Computed values

HSE06 predicts that the (010) surface of Sr3In2Sn2 [Immm] (9.8 Å slab) has a work function of 3.24 eV. rVV10 predicts that the (001) surface of TiTaSn [I4/mmm] (14.6 Å slab) has a surface energy of 0.97 J m-2. HSE06 gives the (100) surface of NdY3S6 [P2_1/m] (10.3 Å slab) an EA of 4.53 eV. PBEsol gives Pd replacing Mg in akimotoite (MgSiO3) [R-3] (1 out of 8) a ΔE_sub of 6.64 eV. HSE06 predicts that the (001) surface of In2SnBr2I2 [C2/m] (15.0 Å film) has an EA of 3.02 eV. PBEsol predicts that the (0001) surface of Sr3Bi2 [R-3c] (10.8 Å slab) has an ionization potential (IP) of 2.18 eV. PBEsol gives the (100) surface of Zn2ZrGe2 [Cmcm] (7.6 Å film) a surface energy of 1.38 J m-2. HSE06 gives the (100) surface of Li2Ta3N5 [C2/m] (9.7 Å slab) a calculated band-gap energy of 0.00 eV. HSE06 predicts that InGa3Al2N6 [C222] has a calculated largest energy gap near the Fermi level of 3.033 eV and a calculated energy gap between occupied and unoccupied states of 3.033 eV. HSE06 predicts that a neutral As vacancy (site 3 of 7) in InAl7As7Sb [Cm] (48-atom cell, from the pure elements) (remark: doubtful: it includes the strain energy of another functional's geometry) has a defect formation enthalpy ΔH_f of 4.73 eV. GAM gives KAuCl2 [C2/m] (remark: without LO-TO splitting) an ω_max(Γ) of 284 cm⁻¹. LDA predicts that a neutral Sb antisite on the As site (site 1 of 2) in Y6Sb2As3Te [P-1] (simulation box of 36 atoms) has a density of states within about 0.4 eV of the Fermi energy of 0.226 states/eV per atom. MACE-MPA-0 (machine-learned potential) predicts that the (010) surface of Mg2ZnO3 [Cmmm] (6.4 Å slab) has a surface energy of 0.72 J m-2. PBEsol gives the (110) surface of Ga2Si2O7 [C2/m] (4.8 Å slab) an ionization potential (IP) of 7.75 eV. PBEsol predicts that a neutral Zn vacancy in RbAgZnS2 [Cmme] (40-atom simulation cell, with respect to the elemental phases) has a defect formation enthalpy ΔH_f of 3.32 eV. PBEsol predicts that a neutral Te vacancy (next to 1 Ca, 2 Pb and 3 Sr) in Sr2CaPbTe4 [P2/m] (32-atom simulation cell, with respect to the elemental phases) has a defect formation enthalpy ΔH_f of 3.10 eV. MGGAC gives Sb replacing Te (site 4 of 6) in ordered Mg0.25Cd0.625Hg0.125Te [Cm] (x_Sb = 6.25%) (remark: doubtful: the moment doesn't fit the electron count, so bands are partly filled on this k-mesh) a total spin magnetic moment of the cell of 0.819 μB and a maximum local spin moment of 0.197 μB. r2SCAN gives Ni3ZnAl2 [P4/mmm] a density of states within about 0.2 eV of the Fermi energy of 0.453 states/eV per atom. r2SCAN gives As substituting for N (next to 5 In and 1 Sc) in ScInN2 [Pmma] (1 in 16) a lattice parameter along the a axis of 6.570 Å, a b-axis length of 3.304 Å, a lattice parameter c of 9.320 Å, a mean dopant–neighbour distance over the 6 closest atoms of 2.512 Å and a ΔV/V (per-atom volumes) of 5.297 %. PBEsol gives a (111) film of TiRh3 (about 13 Å thick, with Co for the outermost Rh) a density of states within about 0.2 eV of the Fermi energy of 1.045 states/eV per atom, a degree of spin polarisation around E_F of -23.03 % and a maximum local spin moment of 1.420 μB. r2SCAN gives a neutral Ga-on-Al antisite (site 2 of 2) in GaAl3As4 [I-42m] (32-atom cell, from the pure elements) a defect formation enthalpy ΔH_f of 0.36 eV. PBEsol predicts that the (110) surface of Ge2SbTe4 [C2/m] (3.9 Å slab) has a work function of 4.67 eV. HSE06 gives IrNi4 [I4/m] a calculated band-gap energy of 0.00 eV. r2SCAN gives Nb replacing Hf in NaBiHf2O6 [C2/m] (1 out of 6) a total spin magnetic moment of the cell of 1 μB.